Pb7STe6 (C2/m) | r²SCANh | theoretical largest energy gap near the Fermi level: 1.290 eV | theoretical energy gap between occupied and unoccupied states: 1.290 eV